Calculated properties

amorphous Ga-Zn oxide (Ga:Zn = 2:1), O vacancy holding one H (charge 0; as H on metal; the missing O was bonded to 2 Ga and 1 Zn; nearest metals Zn at 1.7 Å, Ga at 2.1 Å, Ga at 2.5 Å, Ga at 3.0 Å and Ga at 3.2 Å) | r2SCAN meta-GGA (remark: not checked against measurements; a learned potential made the glass; it may ionize in a larger cell; this form is never the stable one in HSE06) | In, Ga and H hyperfine-induced ESR width (SD of the full spectrum about its centre) 115.9 mT | rms width of the whole ESR spectrum from In, Ga and H hyperfine coupling with the dominant nucleus omitted 3.0 mT | PR_spin (fraction of cell, ≈170 atoms) 0.026
a-Ga-Zn-O (cation ratio Ga:Zn = 1:2), O vacancy holding one H (charge 0; as H on metal; the missing O was bonded to 2 Ga and 1 Zn; nearest metals Zn at 1.7 Å, Ga at 2.1 Å, Ga at 2.1 Å, Ga at 3.4 Å and Zn at 3.4 Å) | r2SCAN meta-GGA (remark: not checked against measurements; a learned potential made the glass; it may ionize in a larger cell; this form is never the stable one in HSE06) | In, Ga and H hyperfine-induced ESR width (SD of the full spectrum about its centre) 128.3 mT | rms width of the whole ESR spectrum from In, Ga and H hyperfine coupling with the dominant nucleus omitted 15.4 mT | PR_spin (fraction of cell, ≈160 atoms) 0.036